First-principles data

According to GGA-PBEsol, a neutral arsenic-on-indium antisite defect (site 3 of 4) in In4AlP2As3 [Imm2] (30-atom supercell, elemental reference states) has an E_f of 1.8 eV.
At the PET-MAD-S 1.6+D3(BJ) (machine-learned potential) level, InGa3BP5 [R3m] shows a B0 of 89 GPa.
At the GGA-PBEsol level, yttrium-site tantalum in Y2Al3Si2 [C2/m] (substitution level 1/8) shows a ΔE_sub of 2.0 eV.
According to BEEF-vdW, the (1 0 0) face of U2Ni2In [P4/mbm] (7.4 Å thin film) has a net magnetic moment μ of 0.9 μB per atom.
According to HSE, a (100) film of Ca4GeS5 (about 9 Å thick (on the ordered crystal's own axes), with Pb for the outermost Ca) has a calculated lowest direct band-gap energy E_dir of 2.418 eV.
At the HSE level, the (1 0 0) face of Ni6GeTe2 [I4mm] (7.4 Å thin film) shows an average DOS within approximately ±0.2 eV of the Fermi level of 0.485 states/eV per atom.
According to GGA-PBEsol, a neutral hydrogen interstitial in Ti5CrC2N4 [P1] (24-atom supercell, elemental reference states) has an E_f of 1.3 eV.
At the r²SCAN+D3(BJ)-ATM level, O substituting for N in Sc8C4N [R-3m] (1 in 4) (remark: doubtful: the average over energy may be far from the value at the Fermi level itself, and can even change the other way) shows an average DOS within approximately ±0.4 eV of the Fermi level of 0.501 states/eV per atom.
According to sX-LDA, the (010) surface of GaAlBAs3 [Cm] (3.8 Å film) has a calculated band gap of 2.1 eV.
According to HSE, the (11-20) face of Hf3ZrCN2 [R3m] (6.4 Å thin film) has a calculated band gap of 0.0 eV.
According to r²SCAN+D3(BJ)-ATM, a neutral Sr vacancy (site 2 of 2) in Sr4CaTe5 [I4/mmm] (30-atom cell, from the pure elements) (remark: doubtful: it includes the strain energy of another functional's geometry) has an E_f of 6.5 eV.
According to PBEsol+SOC, YbNi4Au [F-43m] (remark: doubtful; 4f moments left out) has an average DOS within approximately ±0.4 eV of the Fermi level of 1.326 states/eV per atom and a maximum local spin moment of 0.000 μ_B.
At the HISS level, silver-site cobalt in rock salt silver chloride (substitution level 1/16) shows a calculated energy separation between the highest filled and lowest empty states of 1.523 eV, a total spin moment per cell of 2 μ_B and a maximum local spin moment of 1.936 μ_B.
At the HISS level, the (1 1 0) face of B4CO4 [I-4] (4.0 Å thin film) shows an EA of 3.2 eV.
At the GGA-PBEsol level, the (0 0 1) face of orthorhombic SrNbO3 (8.5 Å thin film) shows a specific surface energy of 1.4 J m⁻².
According to optPBE-vdW, Sc2N [P63mc] (remark: doubtful: it includes the strain energy of another functional's geometry) has a ΔHf of -1.4 eV/atom.
According to HSE, Mg2Sn3O8 [C2/m] has a calculated band gap of 4.2 eV.
According to PET-MAD-S 1.6 (machine-learned potential), barium hexafluorostannate (BaSnF6) [R-3m] has an average volume per atom of 15 A^3/atom.
According to HSE, the (10-10) surface of Pd6AlSn2 [P-62m] (18.2 Å film) (remark: doubtful: it includes the strain energy of another functional's geometry) has a specific surface energy of 1.3 J m⁻².
At the SevenNet-l3i5 (machine-learned potential) level, HfZrAu10Ag4 [Cmmm] shows a ΔHf of -0.3 eV/atom.
According to MACE-MPA-0 (machine-learned potential), TaNbCr2B4 [Cm] has a Voigt–Reuss–Hill shear modulus of 172.1 GPa, a Young's modulus (Voigt–Reuss–Hill average) of 430.0 GPa, a maximum zone-centre phonon frequency ω_max of the modelled cell of 736.1 1/cm, an enthalpy of mixing ΔH_mix from the Amm2 end members NbCrB2 and TaCrB2 of -0.911 meV atom⁻¹, a Poisson's ratio (Voigt–Reuss–Hill average) of 0.249 and a polycrystalline longitudinal sound velocity of 7.679 km s⁻¹.
At the HSE level, the (11-20) face of HfZr2TiN4 [P-6m2] (6.2 Å thin film) (remark: doubtful: it includes the strain energy of another functional's geometry) shows a specific surface energy of 2.4 J m⁻².
At the r²SCAN+rVV10 level, a sheet of Ni5GaSe2 [I4/mmm] (2 layers) shows a mean nearest-neighbour (NN) spacing of 2.354 Å, a vertical height h between the lowest and highest atoms of 15.64 Å and an average interlayer spacing of 9.152 Å.
According to HSE, the (1 1 0) face of MoPt2Cu [P4/mmm] (7.8 Å thin film) has a vacuum work function of 4.9 eV.
According to r²SCAN, the (1 0 0) face of BaAu2AgGa [I-4m2] (8.9 Å thin film) has a mean nearest-neighbour (NN) spacing of 2.779 Å, a height difference between the highest and lowest nuclei in the film of 6.812 Å and a min. internuclear distance of 2.582 Å.
According to rev-vdW-DF2, Bi3SbS2Se2Te2 [Cm] has a ΔHf of -0.3 eV/atom.
At the HSE level, a neutral H interstitial in RbAg3Te2 [P-3m1] (36-atom cell, from the pure elements) shows an E_f of 1.5 eV.
According to r²SCAN, copper-site sodium in copper germanium sulfide (Cu2GeS3) [Imm2] (25% Na substitution) has a lattice constant a of 3.775 Å, a b-axis length of 11.47 Å, a cell length c of 5.453 Å, a mean distance between the dopant and its 4 nearest neighbours of 2.625 Å and a per-atom volume change ΔV/V0 of 7.545 %.
At the HSE06+D3(BJ) level, germanium phosphide (GeP) [R3m] (remark: doubtful: it includes the strain energy of another functional's geometry) shows a ΔHf of 0.0 eV/atom. When GeP (C2/m) is measured, the formation enthalpy is -21 kJ/mol (298.15 K).
According to HSE, rhodium-site platinum (next to 1 As, 2 Rh and 5 Sn) in Rh4Sn3As [Pm] (substitution level 1/16) has a ΔE_sub of -0.2 eV.
At the HISS+SOC level, the (1 0 1) face of Sc2As [P4/nmm] (13.9 Å thin film) shows a calculated band gap of 0.0 eV.
According to r²SCAN, a neutral missing aluminum atom in Sr2HfAlO6 [Fm-3m] (periodic cell with 40 atoms) has an average nearest-neighbor outward relaxation at the defect site of 0.075 Å and a maximum displacement of a host atom from its unrelaxed position of 0.100 Å.